DFT results

| Formula | System | Method | Remark | Base-10 logarithm of the uptake rate on Mo(110) relative to Si<sub>3</sub>N<sub>4</sub> at 250 °C | Base-10 logarithm of the uptake rate on Mo(110) relative to Si<sub>3</sub>N<sub>4</sub> at 400 °C |
|---|---|---|---|---|---|
| clean Mo(110) vs. a-Si<sub>3</sub>N<sub>4</sub>, σ(NH<sub>2</sub>) = 4.3 nm⁻², σ(NH) = 4.3 nm⁻² | initial uptake of MoO2Cl2 after the inhibitor trichloro(propyl)silane (100 Pa; a layer with a one-molecule gap in each cell wherever it stays), precursor partial pressure 10 Pa | transition-state theory on optB88-vdW//r2SCAN+rVV10 (no better than guessing on published processes) | r2SCAN+rVV10 missed its lab check on sticking probabilities; first steps on ideal surfaces, not a film's selectivity; one patch of a glass that a learned potential made; the slab has a lower form; this approach missed its lab check on selectivity; uptake on Mo(110) may be too high; uptake on Si3N4 is rough | 9.1 | 8.0 |